Simulation summary

Na2Mn2As3O11 (space group C2, monoclinic)
functional: PBE+U
magnetization M: 0.50 μB/atom